Simulation summary

barium calcium manganese telluride (BaCaMnTe₃) in Cmcm, no. 63, neutral calcium-on-barium antisite defect (Ca_{Ba}), 36-atom simulation cell; PBEsol+DMFT (remark: not the ground state); largest long-lived d-shell local moment in the paramagnetic state 4.793 μ_B; largest instantaneous d-shell magnetic moment 4.816 μ_B
Fe13Ir3 in P4/mmm, neutral Ir vacancy (site 2 of 3), 32-atom cell; PBEsol+DMFT; largest long-lived d-shell local moment in the paramagnetic state 2.333 μ_B; largest instantaneous d-shell magnetic moment 2.672 μ_B
tantalum niobium carbide (Ta₄NbC₄) in I4/m, no. 87; PBEsol+DMFT; largest long-lived d-shell local moment in the paramagnetic state 0.134 μ_B; largest instantaneous d-shell magnetic moment 1.680 μ_B; m*/m_band 1.037
calcium rhodium iron oxide (Ca₃RhFeO₆) in R3̄c, no. 167; PBEsol+DMFT; largest long-lived d-shell local moment in the paramagnetic state 4.737 μ_B; largest instantaneous d-shell magnetic moment 4.762 μ_B